DFT results

dissociation of adsorbed SiH2Cl2 into adsorbed SiH2Cl and Cl on the Co-covered, Si-terminated CoSi2(111) surface (5.4 Co nm⁻²), 1.12 nm² of surface per periodic cell by optB88-vdW//rev-vdW-DF2 (remark: not checked against measurements; an adsorbed state may be short-lived; it may split as it lands) → reaction energy at infinite separation of the adsorbed species -0.26 eV
wurtzite GaN (P6_3mc), P interstitial defect, uncharged, 1 unpaired spin per defect, 1×10^20 defects per cm³, mean over directions by HSE06 (partly with r²SCAN force constants) + T-matrix and Boltzmann transport (remark: the same calculation in r2SCAN missed its lab check; leaves out scattering by the defect's spin or reorientation; from a small supercell, whose images affect the defect strongly) → κ_L at 200 K 148 W/m·K, κ_L at 400 K 81.0 W/m·K, κ_L at 600 K 58.8 W/m·K